Formula; Symmetry; Method; Density of electronic states g(E) within roughly 0.4 eV on either side of the Fermi level [states/eV per atom]; Spin polarisation in the vicinity of the Fermi level [%]; Maximum site-projected spin moment [μ_B]
MnFe2Si; Fm-3m; PBEsol; 0.816; 84.54; 2.342